1. orthorhombic LaNi<sub>3</sub>PtGa<sub>6</sub> [Amm2, no. 38]: SevenNet-0 (machine-learned potential) E<sub>form</sub> -0.6 eV atom⁻¹